Calculated properties

CCHCHC(C)CHC(a) → CCHCHCCHC(a) + C(a) on the iridium (111) surface
functional: optB88-vdW//rev-vdW-DF2
remark: the same calculation in rev-vdW-DF2 missed its lab check; the saddle is mainly another motion than the bond's breaking
activation energy from the adsorbed reactant: 1.51 eV

*Mo(OH) → *MoO + *H on t-MoSi2(112) (tetragonal phase, Si-terminated)
functional: rev-vdW-DF2
remark: this method missed its lab check
activation energy from the adsorbed reactant: 1.32 eV